Calculations on scandium substituting for hafnium complexed with carbon substituting for oxygen in ferroelectric orthorhombic hafnia (charge 0, spin 1/2, on the O site with 3 Hf at a mean 2.10 Å, about C1 symmetry, nucleus: Hf with 6 O at 2.08 to 2.31 Å and 1 C at 2.35 Å, 2.35 Å from the atom with the most spin) with HSE06 (remark: this charge is never the stable one; the electron may be partly the host's own; the isotropic part lacks core polarization) yield a principal ¹⁷⁷Hf hyperfine value (smallest in size) of 90.2 MHz, a principal ¹⁷⁷Hf hyperfine value (middle in size) of 91.6 MHz and a principal ¹⁷⁷Hf hyperfine value (largest in size) of 113 MHz.